ScC (Pnma), isolated Si solute atom | r2SCAN meta-GGA | heat of solution of Si on C's site 1.20 eV | heat of solution of Si on C's site at saturation 2.11 eV | change of volume by one atom of Si on C's site 13.6 Å³
TiV2C2 (Immm), dilute Si solute | r2SCAN meta-GGA | heat of solution of Si on C's site 2.95 eV | heat of solution of Si on C's site at saturation 4.25 eV | change of volume by one atom of Si on C's site 11.3 Å³